DFT results

TiRb2Cl4F2 (No. 12) was studied in r²SCAN+rVV10, where its density equals 3.00 g cm⁻³, its decomposition energy ΔEd (compound minus competing phases) equals 19 meV per atom and its atomization energy per atom equals 4.15 eV/atom.

The (0 1 0) surface of GaTeBr (No. 58) was studied in r²SCAN+D4, where its surface energy σ equals 0.1 J/m².

In the lab, Zn2P2O7 (C2/c) shows a formation enthalpy of -600 kcal/mol (single crystal, 298.15 K). zinc pyrophosphate (No. 14) was studied in DFT (r2SCAN), where its enthalpy of formation equals -2.2 eV/atom.

The (111) surface of Pd3Pb (Pm-3m) was studied in learned potential, on a structure that it relaxed and DFT didn't, where its MLIP adsorption energy E_ads of C at the MLIP-relaxed geometry equals 3.44 eV, its energy of adsorption of CH3 from a machine-learning force field (MLFF) at the MLFF-relaxed geometry equals 0.81 eV and its adsorption energy difference E_ads(C) − E_ads(CH3) from MLIP relaxations equals 2.63 eV.